Simulation summary

| Formula | System | Functional | Remark | Result |
|---|---|---|---|---|
| amorphous In-Zn-O with In:Zn = 1:5 | Zn atom (bonded to 5 O; to 4 O without the defect; 3.68 Å from the defect) at an O vacancy (charge +2; the missing O was bonded to 1 In and 3 Zn; nearest metals Zn at 2.4 Å, Zn at 2.5 Å, Zn at 2.7 Å, Zn at 3.1 Å and In at 3.1 Å) | LAK on r2SCAN geometries | such values missed their lab check; a learned potential made the glass; includes a lasting rearrangement of the glass | ⁶⁷Zn C_Q -28.6 MHz |
| a-InGaZnO (In:Ga:Zn = 5:1:3) | Zn atom (bonded to 5 O at 2.00 to 2.17 Å), defect-free, quenched sample 5 | HSE06 on r2SCAN geometries | such values missed their lab check; a learned potential made the glass | ⁶⁷Zn C_Q -21.7 MHz |
| amorphous In-Zn oxide (In:Zn = 2:1) | Zn atom (bonded to 5 O at 1.98 to 2.12 Å), defect-free, quenched sample 5 | HSE06 on r2SCAN geometries | such values missed their lab check; a learned potential made the glass | ⁶⁷Zn C_Q 8.3 MHz |
| amorphous Ga-Zn-O with Ga:Zn = 1:2 | Zn atom (bonded to 4 O at 1.93 to 2.14 Å), defect-free, quenched sample 3 | DFT-r2SCAN | such values missed their lab check; a learned potential made the glass | ⁶⁷Zn C_Q 18.2 MHz; EFG asymmetry parameter η 0.54 |
| amorphous Ga-Zn-O with Ga:Zn = 1:5 | Zn atom (bonded to 4 O; 3.44 Å from the defect) at an O vacancy (charge +2; the missing O was bonded to 4 Zn; nearest metals Zn at 2.3 Å, Zn at 2.4 Å, Zn at 2.6 Å, Zn at 3.3 Å and Zn at 3.4 Å) | HSE06 on r2SCAN geometries | such values missed their lab check; a learned potential made the glass; the sign means little, as η is near 1 | ⁶⁷Zn C_Q -30.6 MHz |
| amorphous In-Zn-O with In:Zn = 1:3 | Zn atom (bonded to 4 O; 2.57 Å from the defect) at an O vacancy holding two H (charge +2; as one H on metal and a hydroxyl; the missing O was bonded to 4 Zn; nearest metals Zn at 1.9 Å, Zn at 1.9 Å, Zn at 2.1 Å, Zn at 3.2 Å and Zn at 3.4 Å) | HSE06 on r2SCAN geometries | such values missed their lab check; a learned potential made the glass | ⁶⁷Zn C_Q 26.1 MHz |
| amorphous In-Ga-Zn oxide (In:Ga:Zn = 1:3:6) | Zn atom (bonded to 4 O; 3.33 Å from the defect) at an O vacancy (charge +2; the missing O was bonded to 2 Ga and 1 Zn; nearest metals Ga at 1.6 Å, Ga at 2.0 Å, Zn at 2.4 Å, Ga at 3.3 Å and Zn at 3.3 Å) | DFT-r2SCAN | such values missed their lab check; a learned potential made the glass; includes a lasting rearrangement of the glass | ⁶⁷Zn C_Q 38.7 MHz; EFG asymmetry parameter η 0.83 |
| amorphous In-Zn oxide (In:Zn = 1:2) | Zn atom (bonded to 4 O; 2.24 Å from the defect) at an O vacancy (charge +2; the missing O was bonded to 1 In and 3 Zn; nearest metals Zn at 1.6 Å, Zn at 2.2 Å, Zn at 2.2 Å, In at 3.2 Å and In at 3.3 Å) | HSE06 on r2SCAN geometries | such values missed their lab check; a learned potential made the glass; includes a lasting rearrangement of the glass | ⁶⁷Zn C_Q 27.6 MHz |
| amorphous Ga-Zn-O with Ga:Zn = 1:1 | Zn atom (bonded to 4 O; 3.46 Å from the defect) at an O vacancy (charge 0; the missing O was bonded to 2 Ga and 1 Zn; nearest metals Ga at 1.2 Å, Ga at 1.6 Å, Zn at 2.1 Å, Zn at 2.8 Å and Ga at 3.2 Å) | LAK on r2SCAN geometries | such values missed their lab check; a learned potential made the glass | ⁶⁷Zn C_Q -28.5 MHz |
| a-InGaZnO (In:Ga:Zn = 10:1:1) | Zn atom (bonded to 4 O; 3.95 Å from the defect) at interstitial H (charge -1; as H on metal; nearest metals In at 1.8 Å, In at 2.8 Å, Zn at 2.9 Å, Ga at 3.2 Å and In at 3.2 Å) | DFT-r2SCAN | such values missed their lab check; a learned potential made the glass; usually not the lowest form at this charge; includes a lasting rearrangement of the glass | ⁶⁷Zn C_Q 21.4 MHz; EFG asymmetry parameter η 0.88 |
| amorphous In-Ga-Zn oxide (In:Ga:Zn = 2:1:2) | Zn atom (bonded to 4 O at 1.93 to 2.04 Å), defect-free, quenched sample 6 | DFT-r2SCAN | such values missed their lab check; a learned potential made the glass | ⁶⁷Zn C_Q 21.0 MHz; EFG asymmetry parameter η 0.89 |
| a-InGaZnO (In:Ga:Zn = 2:1:3) | Zn atom (bonded to 4 O at 1.94 to 2.04 Å), defect-free, quenched sample 5 | HSE06 on r2SCAN geometries | such values missed their lab check; a learned potential made the glass | ⁶⁷Zn C_Q 20.0 MHz |
| a-InGaZnO (In:Ga:Zn = 5:1:6) | Zn atom (with a share of the trapped electrons; neighbours O at 1.93, 2.01 and 2.09 Å; nearest metal In at 2.62 Å; 4.12 Å from the defect) at interstitial H (charge -1; as a hydroxyl; nearest metals Ga at 2.4 Å, In at 2.5 Å, Ga at 2.5 Å, Zn at 2.6 Å and Zn at 2.6 Å) | LAK on r2SCAN geometries | such values missed their lab check; a learned potential made the glass; it may ionize in a larger cell; metals trap two of the electrons, and in HSE06 such forms are almost never as stable as charge +1; includes a lasting rearrangement of the glass; the sign means little, as η is near 1 | ⁶⁷Zn C_Q -16.0 MHz; EFG asymmetry parameter η 0.95 |
| a-InGaZnO (In:Ga:Zn = 2:3:1) | Zn atom (bonded to 4 O at 1.91 to 2.04 Å), defect-free, quenched sample 4 | HSE06 on r2SCAN geometries | such values missed their lab check; a learned potential made the glass | ⁶⁷Zn C_Q 20.6 MHz |
| amorphous In-Zn-O with In:Zn = 1:1 | Zn atom (bonded to 4 O; 3.75 Å from the defect) at interstitial H (charge -1; as H on metal; nearest metals In at 1.8 Å, In at 2.7 Å, Zn at 2.9 Å, In at 2.9 Å and Zn at 3.5 Å) | DFT-r2SCAN | such values missed their lab check; a learned potential made the glass; the structure isn't a minimum in HSE06; usually not the lowest form at this charge | ⁶⁷Zn C_Q 24.0 MHz; EFG asymmetry parameter η 0.69 |
| amorphous In-Zn-O with In:Zn = 5:1 | Zn atom (bonded to 5 O at 1.98 to 2.10 Å), defect-free, quenched sample 5 | HSE06 on r2SCAN geometries | such values missed their lab check; a learned potential made the glass | ⁶⁷Zn C_Q 15.3 MHz |
| amorphous Ga-Zn oxide (Ga:Zn = 2:1) | Zn atom (bonded to 4 O; 3.27 Å from the defect) at an O vacancy (charge 0; the missing O was bonded to 2 Ga and 1 Zn; nearest metals Ga at 1.5 Å, Ga at 1.6 Å, Zn at 3.3 Å, Ga at 3.3 Å and Ga at 3.5 Å) | DFT-r2SCAN | such values missed their lab check; a learned potential made the glass | ⁶⁷Zn C_Q 19.0 MHz; EFG asymmetry parameter η 0.48 |
| amorphous In-Ga-Zn oxide (In:Ga:Zn = 1:4:1) | Zn atom (bonded to 4 O at 1.97 to 2.04 Å), defect-free, quenched sample 6 | HSE06 on r2SCAN geometries | such values missed their lab check; a learned potential made the glass | ⁶⁷Zn C_Q 30.8 MHz |
| a-InGaZnO (In:Ga:Zn = 3:1:2) | Zn atom (bonded to 4 O; 3.58 Å from the defect) at an O vacancy holding one H (charge -1; as H on metal; the missing O was bonded to 1 In, 1 Ga and 2 Zn; nearest metals Ga at 2.0 Å, Zn at 2.1 Å, Zn at 2.1 Å, In at 2.5 Å and Ga at 3.3 Å) | HSE06 on r2SCAN geometries | such values missed their lab check; a learned potential made the glass; it may ionize in a larger cell; metals trap two of the electrons, and in HSE06 such forms are almost never as stable as charge +1 | ⁶⁷Zn C_Q -21.6 MHz |
| amorphous Ga-Zn-O with Ga:Zn = 5:1 | Zn atom (bonded to 4 O; 3.72 Å from the defect) at an O vacancy (charge 0; the missing O was bonded to 1 Ga and 2 Zn; nearest metals Ga at 1.5 Å, Zn at 1.6 Å, Zn at 2.5 Å, Ga at 3.2 Å and Ga at 3.5 Å) | HSE06 on r2SCAN geometries | such values missed their lab check; a learned potential made the glass | ⁶⁷Zn C_Q -21.1 MHz |
| low-density amorphous structure of InGaZnO₄ at 5.53 grams per cubic centimetre | Zn atom (neighbours O at 1.94, 1.97, 1.99 and 2.10 Å; nearest metal Zn at 2.93 Å; 3.66 Å from the defect) at interstitial H (charge +1; as a hydroxyl; nearest metals Ga at 2.3 Å, Zn at 2.3 Å, Zn at 2.7 Å, Ga at 2.8 Å and In at 3.0 Å) | LAK on r2SCAN geometries | such values missed their lab check; a learned potential made the glass; the sign means little, as η is near 1 | ⁶⁷Zn C_Q 21.3 MHz; EFG asymmetry parameter η 0.92 |
| amorphous In-Ga-Zn oxide (In:Ga:Zn = 1:3:2) | Zn atom (neighbours O at 1.95, 2.01 and 2.08 Å; H at 1.63 Å; nearest metal Zn at 2.64 Å; 1.63 Å from the defect) at an O vacancy holding one H (charge +1; as H on metal; the missing O was bonded to 1 Ga and 3 Zn; nearest metals Zn at 1.9 Å, Zn at 1.9 Å, Ga at 2.4 Å, Zn at 3.0 Å and Ga at 3.4 Å) | HSE06 on r2SCAN geometries | such values missed their lab check; a learned potential made the glass | ⁶⁷Zn C_Q 22.7 MHz; EFG asymmetry parameter η 0.89 |